DFT results

When AuUAs₂ (space group #129) is calculated with HSE06 (remark: doubtful: it includes the strain energy of another functional's geometry), the heat of formation is -0.75 eV/atom.
When NiCaSi₂ (space group #166) is calculated with r2SCAN, the DOS within ~0.2 eV of EF is 0.279 states/eV per atom, the average band velocity magnitude at EF is 7.121 10⁵ m/s, the total energy with respect to the Cmcm structure is 11.72 meV atom⁻¹, the Hill-averaged Poisson ratio is 0.256, the longitudinal sound velocity vl (polycrystalline) is 6.658 km/s and the transverse sound velocity vt of the polycrystalline aggregate is 3.811 km/s.
We ran DD-RSH-CAM on K₂SF₂Cl₄ (space group #139) and found that its theoretical bandgap is 4.18 eV.
When Mn₂VGe (space group #123) ((100)-plane biaxial strain: +2.4%) is calculated with PBEsol, the volume is 11.9 Å³/atom.
When Al₅Pt₄Ta (space group #123) (cell parameters taken from TaNi₄Al₅) is calculated with r2SCAN-L, the DOS within ~0.2 eV of EF is 0.290 states/eV per atom.
When IrMo₃Ta₄ (space group #47) is calculated with PBEsol, the elastic-constant Debye temperature TD is 345.6 K.
We ran HSE06+D3(BJ) on TiSnTaS6 (space group P3m1) (+1% uniaxial strain along [11-20], other dimensions held) and found that its theoretical bandgap is 0.00 eV.
We ran OFR2 on NiCoP (space group #129) ((100)-plane biaxial strain: -1.5%) and found that its volume is 10.5 Å³/atom.